Simulation summary

According to Boltzmann equation in r²SCAN, Rh2O3(II)-type Al2O3 (temperature: 300) has a r2SCAN direction-averaged lattice thermal conductivity κ_L at 300 K of 20.88 W m⁻¹ K⁻¹, a lowest directional κ_L at 300 K (r2SCAN, phonon BTE) of 19.51 W m⁻¹ K⁻¹, a lattice thermal conductivity anisotropy ratio κ_max/κ_min at 300 K (BTE, r2SCAN) of 1.20 and a relative coherence contribution to the lattice thermal conductivity at 300 K (BTE, r2SCAN) of 4 %. Measurements on Al2O3 (phase not stated) find a thermal conductivity of 0.29 W/(cm K) (ceramic, 99 wt% Al2O3).
According to r²SCAN+rVV10, LuHO (space group F-43m) has a density of 9.46 g/cm³, a decomposition energy (negative if stable) of -22 meV per atom and a cohesive energy E_c of 5.77 eV atom⁻¹.
At the B3LYP level, anti-ReO3-type Na3N shows a density of 1.32 g/cm³.
According to r²SCAN+rVV10, cesium copper sulfide (CsCuS) (space group Cmcm) has an atomic volume of 32.6 A^3/atom.
According to r2SCAN, yttrium bismuth scandium oxide (Y2BiSc3O9) (space group P63cm) has a formation enthalpy of -3.38 eV atom⁻¹.
At the HSE06 level, hexagonal La2O2S shows a calculated electronic band gap of 4.10 eV.
At the r2SCAN level, Na3TmTl4 intermetallic (space group Im-3m) (remark: 4f moments left out) shows a net spin moment of 0.00 μB/atom.
At the r2SCAN level, KBa4B3N6 (space group Im-3m) shows a calculated E_g (direct) of 2.94 eV.
At the r²SCAN+rVV10 level, magnesium sulfide (MgS) (space group P63/mmc) shows a conduction-band density of states effective mass of 0.37 m0, a m*_e along the lightest axis of 0.31 m0, a m*_e along the heaviest axis of 0.37 m0, an energy of the next band above the CBM at the same k-point, relative to the CBM of 0.03 eV, a m*_DOS,h of 0.65 m0 and a minimum eigenvalue of the hole effective-mass tensor of 0.33 m0.
According to PBEsol, Sr4NiAu intermetallic (space group Pmc21) has a net spin moment of 0.00 μB/atom.
According to r2SCAN, GaSiAsP2 (space group Pnma) has a net spin moment of 0.00 μB/atom.
According to r2SCAN, RuP2S2 (space group Cmce) has an atomic volume of 16.4 A^3/atom.
According to isotropic Eliashberg theory in PBEsol, BaAg intermetallic (space group Pm-3m) has a superconducting critical temperature T_c from the isotropic Eliashberg equations of 0.9 K.
According to r2SCAN, B2 YCu has a net spin moment of 0.00 μB/atom.
According to r²SCAN+rVV10, for the best-conducting or the mean polarisation, monoclinic TaTe2 (space group C2/m) has a first plasmon energy E_p (best-conducting or mean polarisation) of 19.52 eV.
At the a symmetry test for piezoelectricity level, potassium iodide (KI) (space group P63/mmc) shows a max. harvester FoM e31,f²/ε of 0.0 GPa, a d_h of 0.0 pC/N, a maximum shear-mode piezoelectric charge coefficient of 0.0 pC/N and a k²_max (thickness-shear mode) of 0.0 %.